First-principles data

crystal, space group, case, theory, remark, result
germanium-I, -, "manganese on a lattice site (Mn(Ge)), net magnetization 3 μB (q = 0), 4 μB (q = -1)", DFT (r2SCAN), may be a broken-symmetry spin state; depends on the cell's size, mass-weighted displacement ΔQ between the charge states (0/-1) 1.70 amu^½ Å; largest displacement of an atom between the charge states (0/-1) 0.06 Å
alpha-quartz silica, No. 154, "platinum at an interstitial site (Pt(i)), M_tot = 1 μ_B at q = -1, M_tot = 0 μ_B at q = -2, metastable state at q = -1", DFT (r2SCAN), one charge is never the lowest (negative U), mass-weighted displacement ΔQ between the charge states (-1/-2) 5.76 amu^½ Å; largest displacement of an atom between the charge states (-1/-2) 0.47 Å